Calculated properties

| Crystal | System | Functional | Remark | Isotropic ²⁷Al hyperfine coupling a [MHz] | Axial ²⁷Al hyperfine coupling b (A∥ = a + 2b) [MHz] |
|---|---|---|---|---|---|
| α-alumina | defect pair of Si replacing Al and a vacant O site (Si<sub>Al</sub>–Va<sub>O</sub>), charge -2, spin 1/2, about C1 symmetry, nucleus: Al with 5 O at 1.79 to 2.16 Å, 2.33 Å from the atom with the most spin | HSE06 hybrid DFT | the isotropic part lacks core polarization | 110 | 5.99 |
| aluminum nitride | As replacing N (As<sub>N</sub>), charge +1, spin 1/2, about C3v symmetry, nucleus: Al with 3 N at 1.85 to 1.86 Å and 1 As at 2.47 Å, 2.47 Å from the atom with the most spin | DD-PBE0 on HSE06 geometries | the isotropic part lacks core polarization | -31.9 | 8.79 |